HISS gives interstitial hydrogen near the Al₂O₃/Si(001) heterointerface (1.0 Å into the amorphous Al2O3 from interface 2, the lower (001) face of Si against Al2O3, bonded to 1 O at charge +1, bonded to 1 Si at charge -1) (remark: one site in one model; one charge is only metastable; its rebonding leaves an atom further out short of a bond; its depth differs with its charge; the same calculation in HSE06 missed its lab check) an E(0/-1) − E_V, with E_V of Si of -0.18 eV. PBEsol ΔSCF on r2SCAN+rVV10 geometries predicts that a surface Zr atom (bonded to 5 O, and to Cl of the adsorbate; 1.0 Å below the adsorbate-free surface's top heavy atom; one of 2 alike) beside the adsorbed product of the step SiCl3* → SiCl2* + Cl* (earlier: Si2Cl6 dissociates at its bond to SiCl3; SiCl3 = trichlorosilyl) on clean monoclinic ZrO₂(1̄11) surface (coverage 0.75 per nm²) (remark: its lab check passed, but had no case like this; the product may have lower forms; less sure for a transition metal in a compound) has a ΔE_B(Zr 3d5/2) relative to the substrate line of 0.22 eV. RPBE//r2SCAN+rVV10 predicts that the reaction ZrCp(NMe2)3 → Zr(C5H5)(NMe2)2* + NMe2* (dissociative adsorption) on clean Si(100) p(2×2) with buckled dimers (1.18 nm² cell) (remark: r2SCAN+rVV10 missed its lab check on barriers; crowded by its periodic images) has an activation energy from the adsorbed state of 0.47 eV, a transition state energy E_TS referenced to the non-interacting reactants of -0.29 eV and a reverse barrier of 0.63 eV. DFT-HSE06 predicts that interstitial oxygen near the Al₂O₃/Ge(001) heterointerface (0.5 Å into the Ge from interface 2, the lower (001) face of Ge against Al2O3, bonded to 3 Ge at charge 0, bonded to 1 Al + 2 Ge at charge -2) (remark: one site in one model; one charge is only metastable; includes a wider rearrangement of the stack; the defect moves or rebonds away from this site; not converged with the cell's size; this method missed its lab check) has an E(0/-1) − E_V, with E_V of Ge of 0.87 eV, a trap depth below the Ge conduction band, 0/-1 transition of -0.20 eV, an ε(0/-1) − E_VBM, a-Al₂O₃ of 3.12 eV and an energy from the 0/-1 transition level up to the amorphous Al₂O₃ CBM of 2.31 eV. r2SCAN ΔSCF gives an O atom (bonded to 2 Ti at 2.02 Å and 2 Zr at 2.08 to 2.80 Å; 2.3 Å from the defect's centre; 1.4 Å outside the electrode's outer plane that the polarization points away from) at interstitial F (2.1 Å into the orthorhombic Hf0.5Zr0.5O2 from the electrode's outer plane that the polarization points away from) in a stack of orthorhombic Hf₀.₅Zr₀.₅O₂ slab between the (111) surfaces of two TiN electrodes, with a further 5.6 O atoms per square nanometre (remark: atoms' shifts narrowly missed their lab check; one small model of the interface; the oxide has a head-to-head domain wall; the shift's zero is unsure by a few tenths of an eV) an O 1s XPS shift relative to the mean line of pristine orthorhombic-phase Hf₀.₅Zr₀.₅O₂, 3 to 5.5 Å from the metal of -1.35 eV. r2SCAN on HSE06 geometries gives a Zr substitutional on Ga in gallium phosphide (GaP) (charge -1, spin 1, about Td symmetry, nucleus: Zr with 4 P at 2.51 to 2.52 Å, part of the defect and with the most spin) (remark: hardly checked against measurements for such a metal; much of the isotropic part may be the PAW potential's error; the isotropic part is numerically unsure by about 3 MHz; the orbital term is left out, and may be large; the isotropic part lacks core polarization; in a test radical the isotropic part was over 25% off the all-electron value) an isotropic ⁹¹Zr HFCC of 12.0 MHz. rev-vdW-DF2 predicts that a single Ni-for-Ti substitution in the uppermost atomic plane of Ti(0001) (remark: this method missed its lab check on pure metals; magnetic, but relaxed without spin) has a substitutional formation energy referenced to ferromagnetic solid Ni and to solid Ti of -0.62 eV and an energy change on moving the impurity to this site from an equivalent site 4.5 Å below the surface of -0.35 eV. r2SCAN ΔSCF on r2SCAN+rVV10 geometries gives a surface Zn atom (bonded to 4 O; 1.2 Å below the adsorbate-free surface's top heavy atom; one of 2 alike) beside the adsorbed product of the step O-H* + O-InMe2* → (O)2InMe* + CH4 (earlier: InMe3 binds at O-H and loses Me as CH4) on hydroxylated wurtzite ZnO(0001), with 5.6 bridging OH per nm² (coverage 0.92 per nm²) (remark: its lab check passed, but had no case like this; the slab has an unscreened polarization field; the slab's own field lowers the top's lines by roughly 0.2 eV against the substrate's; the product may have lower forms) a ΔE_B(Zn 2p3/2) relative to the substrate line of 0.45 eV and a Zn 2p3/2 CLS in the initial-state approximation, relative to the substrate peak of 0.32 eV. LAK on r2SCAN geometries predicts that heavily Ce-doped ZnO (P6₃mc) at a doping level of 8.8×10²⁰ cm⁻³ (2.08% of Zn replaced) (periodic array of neutral dopants, at the undoped r2SCAN lattice, site symmetry m, no spin-orbit coupling) (remark: the same calculation in HSE06 missed its lab check; another form is close in energy, and other methods may prefer it; the relaxation didn't fully converge) has a calculated band gap change of the undoped host at the same electron concentration in a jellium background of -0.006 eV, an absorption-edge blueshift for the pristine host with as many added electrons and a uniform compensating background of 1.136 eV, an optical effective mass m*_opt of the dopant-free host with as many extra electrons and a uniform neutralizing background of 0.438 m_e and an unscreened free-carrier plasma energy of the undoped crystal with as many electrons and a uniform neutralising background of 1.67 eV. DFT-r2SCAN gives V replacing Si at an edge-type threading dislocation with an a-type Burgers vector in hexagonal silicon carbide (SiC) in P6₃mc, #186 (4H polytype, Burgers vector 1/3⟨11-20⟩, line along [0001], glide plane (1-100), lowest core structure found, one defect per 10.1 Å of line) (remark: not checked against measurements; an electronic state is unsure) a (+1/0) transition level above the bulk valence band maximum for the defect at the dislocation core of 0.77 eV, a (0/-1) transition level above the bulk valence band maximum for the defect at the dislocation core of 1.23 eV, a +1/0 charge-state transition energy in the bulk crystal, away from the dislocation, referenced to the bulk valence band edge of 0.98 eV and a 0/-1 charge-state transition energy in the bulk crystal, away from the dislocation, referenced to the bulk valence band edge of 1.75 eV. rev-vdW-DF2 predicts that an ordered monolayer of the carboxylic acid C12H24O3 (R-COOH → RCOO* + ½ H2, R = 11-hydroxyundecyl) on bare Co(0001) (5.44 molecules per nm², 2 per cell) (remark: not checked against measurements; uncertain by about 0.2 μB) has a m_spin(coated FM slab) − m_spin(uncoated FM slab) of 0.0 μB per molecule. r2SCAN ΔSCF on r2SCAN+rVV10 geometries predicts that a surface O atom (bonded to Ti, and to Mo of the adsorbate; 0.7 Å above the adsorbate-free surface's top heavy atom) beside reacted MoF6 (split into F4MoO (with O from the slab, on O and Ti) and 2 × F (on Ti)) on bare rutile TiO2(110) (coverage 0.87 per nm²) (remark: its lab check passed, but had no case like this; other products may be lower) has a BE(O 1s) relative to E_vac of the surface prior to adsorption (single-line experimental calibration) of 536.09 eV, a ΔE_B(O 1s) relative to the substrate line of 0.03 eV, an O 1s CLS in the initial-state approximation, relative to the substrate peak of -0.16 eV and a core-hole screening contribution to the O 1s BE shift relative to the substrate signal of 0.19 eV. r2SCAN-D4//ωB97X-D3(BJ) gives an intermediate of the gas-phase ligand exchange Ir(acac)(cod) + BCl3 → Ir(cod)Cl + BCl2OC(CH3)(CHC(CH3)(O)) (singlet, with both the old and the new bonds; acac: acetylacetonate, cod: 1,5-cyclooctadiene) (remark: not checked against measurements) an enthalpy relative to the separated reactants at 298 K of -36.1 kJ/mol. r2SCAN with half a core hole predicts that an O atom (neighbours In at 2.08 Å (which has 5 O), In at 2.17 Å (5 O), In at 2.18 Å (5 O), In at 2.32 Å (6 O)) in amorphous In-Ga-Zn oxide (In:Ga:Zn = 5:1:6) (defect-free, quenched sample 6, 1 eV broadening, energy scale calibrated to ZnO's measured peak) (remark: such values missed their lab check; a learned potential made the glass) has an O K-edge absorption onset at a cross section of 0.25 Mb of 531.11 eV, an E_centroid (O K-edge XAS, 528–548 eV) of 538.58 eV, an O K-edge XAS peak position (1st of 4 peaks) of 532.6 eV, an absorption peak position E_peak at the O K edge (peak 2 of 4) of 534.4 eV, an O K-edge photoabsorption peak location (no. 3 of 4) of 541.3 eV and a location of the 4th of 4 maxima in the O K-edge absorption cross-section of 545.5 eV. transition-state theory with Eckart tunneling on r2SCAN-D4//ωB97X-D3(BJ) gives the Co(PF₃)₄ + H₂ abstraction channel of the gas-phase H + CoH(PF₃)₄ reaction (remark: not checked against measurements; in ωB97M-V at 300 °C it's limited by collisions, so only an upper bound; part of the path wasn't followed, so the barrier may be higher; overstated, as the saddle lies below the reactants) a log10 k at 100 °C (high-pressure limit, k in cm³ molecule⁻¹ s⁻¹) of -8.7, a log10 k at 200 °C (high-pressure limit, k in cm³ molecule⁻¹ s⁻¹) of -8.6, a log10 k at 300 °C (high-pressure limit, k in cm³ molecule⁻¹ s⁻¹) of -8.6 and a log10 k at 400 °C (high-pressure limit, k in cm³ molecule⁻¹ s⁻¹) of -8.5. HSE06 on r2SCAN geometries predicts that an extra Ir atom in organosilicate glass (SiCOH) with CH2 as a quarter of its bridges (charge +1, Fermi level at mid-gap, mean over cells' lowest sites) (remark: not checked against measurements; the glass is a bond-switching model) has a formation energy with μ_Ir set to the energy of an isolated Ir atom of -2.41 eV.